{"formula": "Al2O3/Al0.25Ga0.75N(0001) with N_O near the interface", "case": "N-face (000-1) Al0.25Ga0.75N/a-Al2O3 interface 2, site 4.5 Å into the Al2O3, bonded to 3 Al", "xc": "HSE06 hybrid DFT", "remark": "one site in one model; this method missed its lab check; includes rebonding", "defect level above the Al0.25Ga0.75N VBM for a change of charge from 0 to -1 with atoms frozen in the initial-state geometry [eV]": 3.96, "relaxation energy after the vertical transition from charge 0 to -1 [eV]": 2.08, "defect level above the Al0.25Ga0.75N VBM for a change of charge from -1 to 0 with atoms frozen in the initial-state geometry [eV]": 0.02, "relaxation energy after the vertical transition from charge -1 to 0 [eV]": 1.87, "1D configuration coordinate offset ΔQ, charge states 0/-1 [amu^½ Å]": 4.0}